Calculated properties

We ran r²SCAN on the bcc W(110)–bcc Mo(110)–bcc W(110) double-interface system with 2 Mo planes (listed from the bottom up, strained by up to 0.4%, close-packed rows parallel) (remark: an idealized interface) and found that its net Bader charge per unit area of the lower W is -0.7 e/nm², its net Bader charge per unit area of the Mo is 1.4 e/nm² and its top W net Bader charge per unit interface area is -0.7 e/nm².